First-principles data

- SrScPt2Ga2 (P-3m1): SevenNet-l3i5 (machine-learned potential) second-order elastic constant C44 15.02 GPa, ν_VRH 0.416, v_L (polycrystal) 3.442 km s⁻¹, transverse sound velocity v_t of the polycrystalline aggregate 1.307 km s⁻¹, θ_D from the mean sound velocity 159.5 K
- trigonal SrHfTeO6 (P312, no. 149), in the SrPtTeO6 lattice: N12 B_0 113 GPa
- rhombohedral SnNS3 (R-3, no. 148), -2.4% strain applied along the [11-20] axis: r2SCAN+rVV10 mean atomic volume 20.0 Å^3/atom
- tetragonal LaY3Ag2 (P4/mmm, no. 123): SevenNet-l3i5 (machine-learned potential) (remark: without LO-TO splitting) highest optical phonon frequency at Γ 125 cm⁻¹
- tetragonal HfTa2Fe3 (P4/mmm, no. 123): PET-OMat-S (machine-learned potential) mean atomic volume 14.8 Å^3/atom
- In3GaTeSe2S (P1): HSE06+D3 mass density 5.107 g cm⁻³, mean NN distance 2.553 Å, unit-cell parameter a 7.963 Å, unit-cell parameter b 7.981 Å, unit-cell parameter c 9.775 Å
- trigonal Co2AgCuAl6 (P3m1, no. 156): r2SCAN mass density 5.125 g cm⁻³, mean NN distance 2.398 Å, unit-cell parameter a 4.075 Å, unit-cell parameter c 10.16 Å, average of the 11 shortest interatomic distances from the Co site 2.546 Å
- rhombohedral Cd3Hg2SSe4 (R3m, no. 160), -1% strain applied along the [0001] axis: Stillinger-Weber (force field) strain energy 0.683 meV atom⁻¹, axial stress under uniaxial loading (tensile positive) -0.799 GPa
- NiAg2Cu5 (Pmmm): r2SCAN-L (remark: doubtful: it includes the strain energy of another functional's geometry) ΔE_f 0.13 eV/atom
- monoclinic BaCaMn4P4 (Pm, no. 6): r2SCAN (remark: doubtful) mean atomic volume 19.8 Å^3/atom
- hexagonal TiBi (P6_3/mmc, no. 194), initially NiAs-type: r2SCAN ΔE_f -0.22 eV/atom
- Sc3SnO2 (P63/mmc): HSE06 ΔE_f -2.14 eV/atom
- rhombohedral CdHg2ZnTe4 (R3m, no. 160): r2SCAN calculated lowest direct bandgap 0.237 eV
- MgIn2O4 (Cmce): PBEsol mean atomic volume 12.3 Å^3/atom
- ilmenite cobalt metatitanate: PBEsol+DMFT (remark: not the ground state) calculated electronic band gap 2.71 eV; vs expt.: band gap 2.2 eV
- cubic Cs2RbAsF6 (Fm-3m, no. 225): LAK mean atomic volume 20.8 Å^3/atom